Computed values

Formula	Theory	Remark	Relative stability of substitutional Au (energy above the lowest-energy Au state there) [eV]	Energy of the Au–vacancy complex on Ir sites above the most stable Au configuration there [eV]
Au diffusion in bulk Ir	r²SCAN	this method missed its lab check	0.00	1.33